transition-state theory on RPBE//r2SCAN+rVV10 run on silicon (100) surface in the 2×1 reconstruction with one fluorine atom at each end of every dimer, etch step F2(g) → F (on a further Si and a further Si) + F (on a further Si), with the surface's Si-Si parted (the first reaction of F2 near the C-Si back bond of (*Si)CF3; once the site has reacted with 2 F2; C in place of the reacting Si atom), 1.18 nm² supercell (remark: r2SCAN+rVV10 missed its lab check on barriers; another bond may react more easily; the saddle may be that of another motion) finished: common logarithm of the rate in s⁻¹ per empty site for crossing the barrier from the gas at 1 Torr and 25 °C = -3.6, common logarithm of the rate in s⁻¹ per empty site for crossing the barrier from the gas at 1 Torr and 250 °C = -0.7, common logarithm of the rate in s⁻¹ per empty site for crossing the barrier from the gas at 1 Torr and 600 °C = 1.0
transition-state theory on HSE06-D3(BJ)//r2SCAN+rVV10 with a ωB97M-V cluster correction run on Cl-terminated α-cristobalite SiO₂(101) (4.9 Cl nm⁻²), etch step (*O)3SiCl + HF(g) → (*O)3SiF + HCl(g) (HF replacing Cl), 1.63 nm² supercell (remark: r2SCAN+rVV10 missed its lab check on barriers) finished: common logarithm of the rate in s⁻¹ per empty site for crossing the barrier from the gas at 1 Torr and 25 °C = -17.7, common logarithm of the rate in s⁻¹ per empty site for crossing the barrier from the gas at 1 Torr and 250 °C = -9.0, common logarithm of the rate in s⁻¹ per empty site for crossing the barrier from the gas at 1 Torr and 600 °C = -4.3, log10 of the forward rate constant (s⁻¹) at 25 °C, starting from the adsorbed reactant = -11.1
transition-state theory on rev-vdW-DF2//r2SCAN+rVV10 run on (010) surface of YF₃, ligand transfer F* + AlCl(CH3)2 → CH3* + AlFCl(CH3), which hands CH3 to a top Y atom (originally bonded to 8 F), surface unit cell of 1.66 nm² (remark: r2SCAN+rVV10 missed its lab check on barriers; a higher saddle may lie on the way; a lower path may exist; the products lie above the transition state) finished: log10 of the pseudo-first-order rate constant in s⁻¹ per free site, from the gas at 1 Torr and 250 °C = -2.8, log10 of the pseudo-first-order rate constant in s⁻¹ per free site, from the gas at 1 Torr and 350 °C = -2.4, base-10 logarithm of the forward rate constant in s⁻¹ at 150 °C, with the adsorbed state as the initial state = -4.9, base-10 logarithm of the forward rate constant in s⁻¹ at 250 °C, with the adsorbed state as the initial state = -1.6, base-10 logarithm of the forward rate constant in s⁻¹ at 350 °C, with the adsorbed state as the initial state = 0.6
transition-state theory on HSE06-D3(BJ)//r2SCAN+rVV10 run on bare InP (001) slab with a mixed-dimer 2×4 reconstruction, reaction Si2H6(g) → SiH3* + SiH3* (dissociative adsorption; SiH3 goes to the P atom and SiH3 to the In atom) at the two atoms of one dimer (bare In and bare P), surface cell area 2.77 nm² (remark: r2SCAN+rVV10 missed its lab check on barriers) finished: lg(r/s⁻¹) per free surface site, gas → TS, 1 Torr, 400 °C = -1.4, lg(r/s⁻¹) per free surface site, gas → TS, 1 Torr, 550 °C = -0.8, lg(r/s⁻¹) per free surface site, gas → TS, 1 Torr, 700 °C = -0.3, base-10 logarithm of the rate constant (s⁻¹) at 400 °C, with the adsorbed state as the initial state = 6.0, base-10 logarithm of the rate constant (s⁻¹) at 550 °C, with the adsorbed state as the initial state = 7.1, base-10 logarithm of the rate constant (s⁻¹) at 700 °C, with the adsorbed state as the initial state = 7.8
transition-state theory on RPBE//r2SCAN+rVV10 run on hydrogen-passivated silicon (001) 2×1 surface with one buried P atom just under the reaction site, reaction Si3H8(g) + H* → SiH3* + Si2H6(g) (exchange with a surface group; the molecule's Si atom gives one of its own H atoms to the leaving group, and takes the surface's) at a surface Si atom, surface cell area 2.36 nm² (remark: not checked against measurements; its electronic state is in doubt; other bonds change too) finished: lg(r/s⁻¹) per free surface site, gas → TS, 1 Torr, 400 °C = -12.0, lg(r/s⁻¹) per free surface site, gas → TS, 1 Torr, 600 °C = -8.7, lg(r/s⁻¹) per free surface site, gas → TS, 1 Torr, 800 °C = -6.5, lg(r/s⁻¹) per free surface site, gas → TS, 1 Torr, 1000 °C = -5.0
transition-state theory on r2SCAN+rVV10 run on (2×1)-reconstructed Si₀.₅Ge₀.₅(100) surface with each dimer atom terminated by one fluorine atom, etch step (*Ge)(*GeF)(*Si)SiF + HF(g) → (*Ge)(*GeF)SiF2 + *SiH (HF breaking the Si-Si back bond), central Si, starting bonds to F/Si/Ge/Ge = 1.59/2.35/2.39/2.47 Å, dissociation of the 2.35 Å bond, 1.22 nm² per cell (remark: this method missed its lab check on barriers; one random arrangement of the alloy) finished: common logarithm of the rate in s⁻¹ per empty site for crossing the barrier from the gas at 1 Torr and 25 °C = -14.3, common logarithm of the rate in s⁻¹ per empty site for crossing the barrier from the gas at 1 Torr and 250 °C = -7.0, common logarithm of the rate in s⁻¹ per empty site for crossing the barrier from the gas at 1 Torr and 600 °C = -3.0, log10 of the forward rate constant (s⁻¹) at 25 °C, starting from the adsorbed reactant = -13.8, log10 of the forward rate constant (s⁻¹) at 250 °C, starting from the adsorbed reactant = -2.5, log10 of the forward rate constant (s⁻¹) at 600 °C, starting from the adsorbed reactant = 3.5
transition-state theory on ωB97M-V//r2SCAN+rVV10 run on 4H-SiC(0001):H, reaction Al(CH3)3(g) + H* → Al(CH3)2* + CH4(g) (exchange with a surface group; the two bonds swap partners) at a surface Si atom, surface cell area 0.98 nm² (remark: not checked against measurements) finished: lg(r/s⁻¹) per free surface site, gas → TS, 1 Torr, 1100 °C = -5.7, lg(r/s⁻¹) per free surface site, gas → TS, 1 Torr, 1350 °C = -4.7, lg(r/s⁻¹) per free surface site, gas → TS, 1 Torr, 1600 °C = -4.0, base-10 logarithm of the rate constant (s⁻¹) at 1100 °C, with the adsorbed state as the initial state = 4.0, base-10 logarithm of the rate constant (s⁻¹) at 1350 °C, with the adsorbed state as the initial state = 5.1
transition-state theory on HSE06-D3(BJ)//r2SCAN+rVV10 run on fluorinated wurtzite ZnO (10-10) surface with an F coverage of 11.9 nm⁻², ligand transfer F* + GaCl3 → Cl* + GaFCl2, which hands Cl to a top Zn atom (originally bonded to 4 F and 1 O), surface unit cell of 1.34 nm² (remark: r2SCAN+rVV10 missed its lab check on barriers; a higher saddle may lie on the way; a lower path may exist; a surface atom is also pulled from its site; the barrier may be largely the molecule's release from another site; the products lie above the transition state; the surface is metastable, as it has a lower form) finished: log10 of the pseudo-first-order rate constant in s⁻¹ per free site, from the gas at 1 Torr and 350 °C = 4.4, base-10 logarithm of the forward rate constant in s⁻¹ at 150 °C, with the adsorbed state as the initial state = 5.7, base-10 logarithm of the forward rate constant in s⁻¹ at 250 °C, with the adsorbed state as the initial state = 7.2, base-10 logarithm of the forward rate constant in s⁻¹ at 350 °C, with the adsorbed state as the initial state = 8.3